Calculated properties

AgCrP2Se6 in P-31c
functional: r²SCAN+rVV10
heat of formation: -0.35 eV atom⁻¹